compound	theory	remark	result
Ga0.6875Al0.3125N–AlN heterointerface, coherently strained to (0001)-oriented AlN	HSE06 + spin-orbit coupling	-	barrier height for electrons going from Ga0.6875Al0.3125N to AlN 1.06 eV; calculated bandgap of Ga0.6875Al0.3125N 3.97 eV; calculated bandgap of AlN 5.64 eV
GaAs–Al0.625Ga0.375As0.625P0.375 heterointerface, coherently strained to (001)-oriented GaAs	HSE06 + spin-orbit coupling	-	barrier height for electrons going from GaAs to Al0.625Ga0.375As0.625P0.375 0.119 eV; barrier height for holes going from GaAs to Al0.625Ga0.375As0.625P0.375 0.482 eV; calculated bandgap of GaAs 1.30 eV; calculated bandgap of Al0.625Ga0.375As0.625P0.375 1.90 eV
GaAs0.0625P0.75Sb0.1875/Al0.0625Ga0.9375P on GaP(001)	HSE06 + spin-orbit coupling	-	barrier height for electrons going from GaAs0.0625P0.75Sb0.1875 to Al0.0625Ga0.9375P 0.106 eV; barrier height for holes going from GaAs0.0625P0.75Sb0.1875 to Al0.0625Ga0.9375P 0.714 eV; calculated bandgap of GaAs0.0625P0.75Sb0.1875 1.41 eV; calculated bandgap of Al0.0625Ga0.9375P 2.22 eV
LaScO3/BaSnO3 on Ba0.5Pb0.5SnO3(001)	a dielectric-dependent hybrid + spin-orbit coupling	this method failed a lab check: barrier for electrons	barrier height for electrons going from LaScO3 to BaSnO3 -3.39 eV
Cd0.8125Zn0.1875Se–Zn0.375Cd0.25Mg0.375S0.0625Se0.875Te0.0625 heterointerface, coherently strained to (001)-oriented InP	HSE06 + spin-orbit coupling	-	barrier height for electrons going from Cd0.8125Zn0.1875Se to Zn0.375Cd0.25Mg0.375S0.0625Se0.875Te0.0625 0.614 eV; barrier height for holes going from Cd0.8125Zn0.1875Se to Zn0.375Cd0.25Mg0.375S0.0625Se0.875Te0.0625 0.189 eV; calculated bandgap of Cd0.8125Zn0.1875Se 1.46 eV; calculated bandgap of Zn0.375Cd0.25Mg0.375S0.0625Se0.875Te0.0625 2.26 eV
Ge0.875Si0.125–AlSb0.1875P0.8125 heterointerface, coherently strained to (110)-oriented AlAs0.5P0.5	HSE06 + spin-orbit coupling	this method failed a lab check: barrier for electrons	barrier height for electrons going from Ge0.875Si0.125 to AlSb0.1875P0.8125 -0.318 eV
Ge–Ge0.875Si0.125 heterointerface, coherently strained to (001)-oriented Si0.03Ge0.97	HSE06 + spin-orbit coupling	-	barrier height for electrons going from Ge to Ge0.875Si0.125 0.0178 eV; barrier height for holes going from Ge to Ge0.875Si0.125 0.0904 eV; calculated bandgap of Ge 0.715 eV; calculated bandgap of Ge0.875Si0.125 0.823 eV
In0.5625Ga0.4375As0.5625P0.4375/Al0.1875Ga0.8125As on GaAs(001)	HSE06 + spin-orbit coupling	-	barrier height for electrons going from In0.5625Ga0.4375As0.5625P0.4375 to Al0.1875Ga0.8125As 0.317 eV; barrier height for holes going from In0.5625Ga0.4375As0.5625P0.4375 to Al0.1875Ga0.8125As 0.0670 eV; calculated bandgap of In0.5625Ga0.4375As0.5625P0.4375 1.15 eV; calculated bandgap of Al0.1875Ga0.8125As 1.53 eV